DFT results

## Cs2Na2Mg4As3P (space group I4mm), at 8 GPa
HSE06 results
calculated band gap Eg: 1.7 eV

## orthorhombic CaMg3O4 (space group Cmmm, No. 65)
PBEsol results
calculated band gap Eg: 4.1 eV

## triclinic HfO6Pb2Zr (space group P1, No. 1), at a pressure of 3 GPa
HSE06 results
calculated band gap Eg: 3.7 eV

## tetragonal As5Ga4In (space group I-4m2, No. 119), constrained to the InGa4P5 lattice
GW (G0W0@r2SCAN) results
calculated band gap Eg: 1.7 eV
observed: Ga0.8In0.2As (alloy, F-43m): band gap = 1.13 eV (film, 300 K, direct, epitaxial single crystal on (100) GaAs, n = 1e17 to 1e18 cm-3, electroreflectance)